DFT results

r2SCAN predicts that the (11-20) surface of CaVB4 in P6/mmm (7.6 Å film) has a mean distance to the closest neighbouring atom of 1.990 Å, a vertical distance between the film's topmost and bottommost nuclei of 7.190 Å and a shortest interatomic distance d_min of 1.683 Å.
SevenNet-0 (machine-learned potential) predicts that Ga(Al) in TaAl in I4₁/amd (substitution level 1/18) has a ΔE_sub of 0.0 eV.
MGGAC gives the (100) LiCdPSe₄ surface in I-4 (d_slab = 9.3 Å) an electron affinity of 3.7 eV.
PBEsol+DMFT gives Ir substituting for Al in FeAl in Pm-3m (1 in 16) a max. long-lived d moment (PM state) of 0.592 Bohr magnetons and a maximum equal-time d-shell moment of 1.764 Bohr magnetons.
PET-MAD-S 1.6 (machine-learned potential) predicts that K4Hf3TiS8 in R-3m has a volume of 22 Å³/atom.
HSE06 predicts that the (11-20) SrHSBr surface in P6₃mc (d_slab = 7.0 Å) has a theoretical VBM–CBM gap of 4.3 eV.
r2SCAN predicts that MgSn₄ZnO₆ in Cm has an orientationally averaged effective hole mass (harmonic average) of 0.600 m_0.
r²SCAN+D3(BJ) gives an atomically thin sheet of NpOI in P4/nmm (1 layer thick) (remark: doubtful) an electron work function of 3.8 eV.
N12-SX predicts that ScPdCu2Ni2 in Imm2 has a theoretical VBM–CBM gap of 0.0 eV.
PBEsol gives InBiSe₂ in Cm an a of 7.174 Å, a unit-cell edge length b of 4.143 Å, a lattice parameter c of 7.973 Å, a density of 7.080 g/cm³, a mean distance to the closest neighbouring atom of 2.968 Å and an average distance d_avg from Se to the 6 nearest atoms of 3.059 Å.
r2SCAN predicts that Ge(Bi) in Mg₂Au₃Bi in P4/mmm (substitution level 1/4) has an a of 3.310 Å, a lattice parameter c of 10.57 Å, an average distance from the dopant site to its 14 nearest neighbors of 3.248 Å and a ΔV_atom/V_atom of -2.312 %.
PBEsol gives the (100) Cs₂CaI₄ surface in I4/mmm (d_slab = 6.0 Å) a surface energy σ of 0.1 J m-2.
r²SCAN+rVV10 gives TaSnS3Se in P3m1 a density of states within about 0.4 eV of the Fermi energy of 0.285 states/eV per atom.
r²SCAN+rVV10 gives ZnCoTe₂O₆ in P2₁/c an E_form of -1.2 eV per atom.
MS1 gives KLi2ScSb2 in C2/m a theoretical VBM–CBM gap of 0.5 eV.
HSE06 predicts that Lu(Sc) in ScRh₄ in C2/m (substitution level 1/6) (remark: doubtful: it includes the strain energy of another functional's geometry) has a ΔE_sub of 0.5 eV.
r2SCAN gives Sb(Ni) in NiC₄N₆ in P4₂/mnm (substitution level 1/4) (remark: doubtful: the cells may differ in a second way, such as a distortion that only some of them made, so their differences needn't come from the stated change) an average distance from the dopant site to its 6 nearest neighbors of 2.385 Å and a ΔV_atom/V_atom of 0.220 %.
N12 gives the (100) H₂MnOCl₂ surface in Pnma (d_slab = 13.3 Å) a theoretical VBM–CBM gap of 1.4 eV.
r2SCAN gives the (110) HfCu₂ surface in I4/mmm (d_slab = 4.6 Å) an electron work function of 4.3 eV.
HISS gives Ca₂Al₂O₅ in Ima2 a theoretical maximum bandgap in the neighbourhood of the Fermi energy of 6.334 eV and a theoretical gap between the highest occupied and lowest unoccupied levels of 6.334 eV.
r2SCAN gives the (110) surface of Mg4In3Ga in P4/mmm (9.1 Å film) a surface energy σ of 0.7 J m-2.
r2SCAN predicts that the (100) ordered GaP₀.₇₅Sb₀.₂₅ surface in I-42m (d_slab = 5.6 Å) (remark: doubtful: the cells may differ in a second way, such as a distortion that only some of them made, so their differences needn't come from the stated change) has a theoretical VBM–CBM gap of 0.0 eV.
HSE06 gives the (110) TiRuRhAl surface in F-43m (d_slab = 8.5 Å) a theoretical VBM–CBM gap of 0.0 eV.
HSE06 predicts that Au(Si) in tetragonal SiS₂ in I-42d (substitution level 1/8) has a theoretical maximum bandgap in the neighbourhood of the Fermi energy of 2.435 eV, a theoretical gap between the highest occupied and lowest unoccupied levels of 0.000 eV, a M_tot per cell of 1 Bohr magnetons and a largest on-site spin moment of 0.118 Bohr magnetons.